{"compound": "SnCa₂SrSe₄", "space_group": "P2/m", "method": "r2SCAN+rVV10", "mean Bader basin volume (Sr) [Å³]": 18.9, "mean Bader basin volume (Ca) [Å³]": 14.1, "mean Bader basin volume (Sn) [Å³]": 24.2, "mean Bader basin volume (Se) [Å³]": 37.1}
{"compound": "Ba2Zr6BBr17", "space_group": "I4/m", "method": "r2SCAN+rVV10", "energy above hull [meV/atom]": 0.0, "cohesive energy [eV/atom]": 4.59, "density [g/cm³]": 4.89}
{"compound": "AgIrCl6", "space_group": "C2", "method": "HSE06 hybrid DFT", "sizes of the largest moments within atomic spheres (Ir) [μB]": 0.59, "sizes of the largest moments within atomic spheres (Ag) [μB]": 0.37, "sizes of the largest moments within atomic spheres (Cl) [μB]": 0.13}
{"compound": "AuCu₄La", "space_group": "F4̄3m", "method": "r2SCAN meta-GGA", "field gradient Vzz (La) [×10²¹ V/m²]": 0.00, "field gradient Vzz (Cu) [×10²¹ V/m²]": -4.25, "field gradient's asymmetry (Cu)": 0.00, "quadrupole coupling size (Cu) [MHz]": 22.6, "highest NQR line (Cu) [MHz]": 11.3, "field gradient Vzz (Au) [×10²¹ V/m²]": 0.00}